Simulation summary

MgGaSbSe in Pmn21; r²SCAN+rVV10; ΔHf -0.73 eV per atom
Zn2Ni2PdPtO8 in P2221; r²SCAN+U; ΔHf -1.19 eV per atom
SnRh2Ti3O in Fd-3m; GGA-PBEsol; ΔHf -1.26 eV per atom
Zr2Hf3C2 in P2_1/m; r2SCAN meta-GGA; ΔHf -0.65 eV per atom